rhombohedral ordered Mg0.8Zn0.2S [#160]
functional: AM05
hole mass (harmonic mean over directions): 0.642 m_e

triclinic Sr4ZrPb3O12 [#2]
functional: mBEEF
hole mass (harmonic mean over directions): 1.014 m_e

trigonal SnBi4Se7 [#164]
functional: r²SCAN+rVV10
hole mass (harmonic mean over directions): 0.305 m_e

NaLiMg2I6 [Cm]
functional: DFT-r2SCAN
remark: doubtful
hole mass (harmonic mean over directions): 2.422 m_e

monoclinic SnPbS4 [#14]
functional: rev-vdW-DF2
remark: doubtful: the gap is so narrow that the bands may be inverted
hole mass (harmonic mean over directions): 0.184 m_e

tetragonal ordered BaI1.5Br0.5 [#115]
functional: r²SCAN+D3(BJ)
hole mass (harmonic mean over directions): 0.796 m_e
highest zone-centre vibration of the computed cell: 100.2 cm⁻¹
energy of mixing from BaI2 and BaBr2 in the Fm-3m structure: 19.17 meV/atom

RbBaSb [P63/mmc]
functional: AM05
hole mass (harmonic mean over directions): 0.151 m_e

rhombohedral In3Al4P4As3 [#160]
functional: AK13
hole mass (harmonic mean over directions): 0.396 m_e

SnGeSe4 [C2/m]
functional: mBJ
hole mass (harmonic mean over directions): 0.472 m_e

Pb2Ga2O5 [Ima2]
functional: TM
hole mass (harmonic mean over directions): 0.669 m_e

monoclinic K4H2ClBr [#10]
functional: DFT-HSE06
remark: doubtful
hole mass (harmonic mean over directions): 3.503 m_e

trigonal Rb2LaAgI6 [#164]
functional: optB88-vdW
hole mass (harmonic mean over directions): 1.029 m_e

monoclinic ordered Sc0.4In0.2Ga0.4N [#12]
functional: DFT-PBEsol
remark: doubtful
hole mass (harmonic mean over directions): 0.512 m_e

Na2PH [I4mm]
functional: MS2
hole mass (harmonic mean over directions): 0.620 m_e

cubic ordered Sr0.5Ca0.5In2O4 [#216]
functional: BLYP
remark: doubtful
hole mass (harmonic mean over directions): 2.128 m_e

monoclinic Ba4AsSbBr2 [#10]
functional: DFT-r2SCAN
remark: doubtful
hole mass (harmonic mean over directions): 0.826 m_e

vacancy-ordered double perovskite cesium zirconium bromide [#225]
functional: r²SCAN+D3(BJ)
remark: doubtful
hole mass (harmonic mean over directions): 1.279 m_e

tetragonal Cs4Li4PoTe3 [#107]
functional: DFT-r2SCAN
hole mass (harmonic mean over directions): 0.783 m_e

Na2MgZnAs2 [P-4m2]
functional: LDA+SOC
hole mass (harmonic mean over directions): 0.104 m_e

AlIn2Ga2As5 [Cm]
functional: DFT-PBEsol
remark: doubtful: the gap is so narrow that the bands may be inverted
hole mass (harmonic mean over directions): 0.050 m_e

Rb2Sb2STeSe2 [P1]
functional: DFT-PBEsol
remark: doubtful
hole mass (harmonic mean over directions): 2.134 m_e

Cd2SnSiAs4 [I-4]
functional: PBEsol+D3(BJ)
remark: doubtful: the gap is so narrow that the bands may be inverted
hole mass (harmonic mean over directions): 0.072 m_e

rhombohedral ScInS2 [#166]
functional: WC
hole mass (harmonic mean over directions): 0.275 m_e

monoclinic BaPbC4N4S4 [#5]
functional: DFT-PBEsol
remark: doubtful
hole mass (harmonic mean over directions): 1.303 m_e

monoclinic Cs2RbInI4 [#10]
functional: DFT-PBEsol
remark: doubtful
hole mass (harmonic mean over directions): 1.256 m_e

orthorhombic Li2SiSe3 [#44]
functional: r²SCAN-L
hole mass (harmonic mean over directions): 0.938 m_e

TaGaOCl4 [C2]
functional: optB88-vdW
hole mass (harmonic mean over directions): 0.738 m_e

tetragonal ordered In0.2Ga0.8P0.6As0.4 [#119]
functional: DFT-r2SCAN
hole mass (harmonic mean over directions): 0.189 m_e

tetragonal Rb2Ca2H4ClF [#139]
functional: DFT-PBEsol
hole mass (harmonic mean over directions): 0.769 m_e

monoclinic Cs4H4S2TeSe [#8]
functional: DFT-r2SCAN
remark: doubtful
hole mass (harmonic mean over directions): 1.095 m_e

trigonal LuGeTe3 [#162]
functional: LMBJ
hole mass (harmonic mean over directions): 0.370 m_e

monoclinic BiSb3SeTe5 [#8]
functional: r²SCAN+D4
hole mass (harmonic mean over directions): 0.150 m_e
energy of mixing from Sb4SeTe5 and Bi4SeTe5 in the C2/m structure: 3.880 meV/atom